compound, symmetry, case, method, remark, result
amorphous In-Zn oxide (In:Zn = 1:3), -, "O atom (neighbours Zn at 1.95 Å (which has 4 O), Zn at 2.12 Å (4 O), In at 2.19 Å (5 O), In at 2.35 Å (6 O); 2.2 Å from the defect) at an O vacancy (charge +2; the missing O was bonded to 1 In and 4 Zn; nearest metals Zn at 2.0 Å, Zn at 2.1 Å, Zn at 2.3 Å, In at 2.4 Å and Zn at 3.0 Å)", HSE06 on r²SCAN geometries, such values missed their lab check; a learned potential made the glass; includes a lasting rearrangement of the glass, ¹⁷O quadrupolar coupling constant C_Q 2.83 MHz; quadrupolar asymmetry 0.59
β-Si3N4(10-10) surface with 4.5 NH2 and 4.5 NH groups per nm², -, "surface N atom (bonded to 2 H and Si, and to Al of the adsorbate; donating 2 H bonds to N; 0.1 Å above the adsorbate-free surface's top heavy atom) beside intact adsorbed AlMe3, surface coverage 0.76 nm⁻²", r²SCAN ΔSCF on r²SCAN+rVV10 geometries, "its lab check passed, but had no case like this", "N 1s binding energy (referenced to the vacuum level of the adsorbate-free surface, calibrated to one measured line) 402.79 eV; XPS chemical shift of N 1s from the substrate component 1.44 eV; N 1s core-level shift excluding final-state screening, relative to the same line of the substrate 0.78 eV; screening component of the substrate-referenced nitrogen 1s binding-energy shift 0.66 eV"
SiO2 in the α-cristobalite phase with 4.9 Cl atoms per nm² on its (101) facet, -, "recoil ejection of Si from the surface, 1.63 nm² slab at 0 K, Si launched at 28.59 eV along the outward normal from 3.37 Å below the top atom, 4 bonds to substrate O, single run", r²SCAN molecular dynamics, -, "θ of ejected SiCl2 (from the normal, on clearing the surface) 22 degrees; E_trans,∥(SiCl2) on clearing the surface 0.54 eV; KE_rot + KE_vib of SiCl2 as it clears the surface 2.06 eV; substrate kinetic energy as SiCl2 escapes from the surface 2.78 eV; maximum slab-atom displacement d_max as the SiCl2 clears the surface 2.45 angstrom"
transition state of the gas-phase reaction Hf(MeCp)2(CH3)2 + HOSiH2OSiH2OH → Hf(OSiH2OSiH2OH)(MeCp)2(CH3) + CH4, -, "singlet path, step 2 of 2; path: direct proton transfer from the second OH; second reactant: a molecular model of a pair of neighbouring silanols; surface modeled: silica", ωB97X-D3(BJ), -, distance between the Hf and C atoms whose bond is broken in the reaction 4.82 angstrom; Mayer bond order of the Hf–C bond broken in the reaction 0.00; H-O distance (shorter bond that the reaction breaks) 1.24 Å; H-O Mayer bond order (shorter bond that the reaction breaks) 0.39; H-O distance (longer bond that the reaction breaks) 5.99 Å; H-O Mayer bond order (longer bond that the reaction breaks) 0.00
"hydroxylated anatase TiO2(001), with 4.7 terminal OH per nm²", -, "surface O atom (bonded to H and 2 Ti; donating an H bond to O; 1.2 Å below the adsorbate-free surface's top heavy atom; one of 2 alike) beside the adsorbed product of the step O-H* + Zr(NMe2)4 → O-Zr(NMe2)3* + HNMe2, coverage 0.78 per nm²", r²SCAN on r²SCAN+rVV10 geometries, the real surface's full reconstruction is left out; the product may have lower forms, ground-state QTAIM charge of O -1.26 e; q_Bader(O) with the core hole (hole charge included) -0.82 e
amorphous indium gallium oxide with an atomic In:Ga ratio of 1:5, -, "O atom (bonded to 2 In and 1 Ga; 3.89 Å from the defect) at interstitial H (charge +1; as a hydroxyl; nearest metals Ga at 2.4 Å, Ga at 2.5 Å, Ga at 2.6 Å, Ga at 2.8 Å and Ga at 3.1 Å)", LAK on r²SCAN geometries, such values missed their lab check; a learned potential made the glass; includes a lasting rearrangement of the glass, ¹⁷O quadrupolar coupling constant C_Q 4.75 MHz
O-deficient site (V_O) with added N close to the a-HfO2/a-In3GaZn2O8 interface, -, at a depth of 2.9 Å in amorphous In3GaZn2O8 from interface 1, TASK, one site in one model; shallow levels aren't counted; the passivant doesn't stay bonded at the defect; includes a wider rearrangement of the stack; a more oxidized form may be more stable; its depth differs with its charge, most stable defect charge state with the Fermi energy at the amorphous In3GaZn2O8 valence-band edge 5 e
Mo(acac)3 adsorbed on Mo(110) precovered with 8.0 CO per nm², -, "1.75 nm² cell, acac: acetylacetonate", rev-vdW-DF2, -, "minimum Mo-Mo bond length between adsorbate and surface 2.77 angstrom; shortest C-Mo distance (adsorbate C, surface Mo) 2.27 angstrom; shortest H-Mo distance (adsorbate H, surface Mo) 2.12 angstrom; shortest O-Mo distance (adsorbate O, surface Mo) 2.02 angstrom; longest intra-adsorbate C-C bond length 1.50 angstrom; longest Mo–O bond in the adsorbed species 2.17 angstrom"
acid hydrolysis of the In–P bond in the InP cluster model In(OH)2(H2O)-PH2 by aqueous H3O⁺, -, "1 explicit waters beyond the reactants, c(etchant) = 1 mol/L, hydrolysis", DLPNO-CCSD(T)/CBS//B3LYP-D4 plus ωB97M-V/SMD solvation, "this method missed its lab check; includes the metal's uptake of water; the metal may hold too few waters; with so few waters the separated reactants lie too high, so the etchant seems too reactive", "complexation free energy at 25 °C (reactant complex minus separated reactants) -57.5 kJ mol⁻¹; first-TS Gibbs energy measured from the separated reactants, 2 H transfers, 25 °C 53.3 kJ mol⁻¹; free energy of the intermediate with respect to the isolated reactants at 25 °C (bond unbroken, no new group on the metal center except water) -27.3 kJ mol⁻¹; ΔG of TS2 vs. separated reactants (In–P cleavage, 25 °C) -9.5 kJ mol⁻¹; product-complex free energy at 25 °C, referenced to the free reactants -14.0 kJ mol⁻¹"
ordered Hf0.5Zr0.5O2, Pc, "Sr_Hf center, total magnetic moment 1 μB for q = -1 and 0 μB for q = -2", HSE06 hybrid DFT, one charge is never the lowest (negative U); the host also self-traps holes; such energies were too low in their lab check, vertical photoionization energy for hole emission from charge state -1 2.68 eV
the reaction Pt(MeCp)(CH3)3(g) + 3/4 HCHO(g) → Pt(s) + cyclo[C(CH2)CHCHCHCH](g) + 3/2 C2H2(g) + 3/4 CO(g) + 17/4 H2(g), -, -, ωB97M-V with measured sublimation enthalpies, this method missed its lab check, ΔrH(298 K) 3.77 eV
amorphous In-Ga-Zn-O (In:Ga:Zn = 2:3:1), -, "O atom (bonded to 2 Ga and 1 Zn; 2.62 Å from the defect) at an O vacancy (charge 0; the missing O was bonded to 1 In and 2 Ga; nearest metals In at 1.6 Å, Ga at 1.8 Å, Ga at 2.1 Å, In at 2.9 Å and In at 3.6 Å)", r2SCAN meta-GGA, such values missed their lab check; a learned potential made the glass, ¹⁷O quadrupolar coupling constant C_Q -3.87 MHz; quadrupolar asymmetry 0.77
aqueous cleavage of the Si-O bond of Si(OH)3-OB(OH)3⁻ (a cluster model of borosilicate glass) by HF with H3PO4, -, "with 3 extra water molecules treated explicitly, 1 mol L⁻¹ preassembled etchant, via an associative pathway", ωB97M-V/C-PCM//B3LYP-D4, this method missed its lab check, "free energy of activation ΔG_act (25 °C, max. rise from reactants or any prior minimum) 57.8 kJ mol⁻¹; log10 of the Eyring rate constant per bond (s⁻¹) at 25 °C and 1 M preassociated etchant 2.7"
protolytic elimination of HF from Nb(OH)2F3 + H2O to form Nb(OH)3F2 in the gas phase, -, -, PW6B95-D3(BJ)//ωB97X-D3(BJ), the same calculation in ωB97M-V missed its lab check on activation energies; the saddle lies below the separated products; a lower saddle may exist, enthalpic barrier at 298 K from infinitely separated reactants along the singlet reaction path 8.5 kJ mol⁻¹
reaction Zr(MeCp)* + H* → Zr* + MeCpH* on Al-terminated D023-ZrAl3(110), -, MeCpH: 1-methylcyclopentadiene, RPBE//rev-vdW-DF2, this method puts whole depositions too far uphill, "reaction energy relative to isolated adsorbed species, without coadsorbate interactions 2.33 eV"
α-In2Se3-like monolayer Ga2Se3, -, "at -1% biaxial strain, in a form with both metals fourfold, on the polar form's lattice", r2SCAN meta-GGA, not checked against measurements, energy relative to the polar phase 35.65 meV per 5-atom cell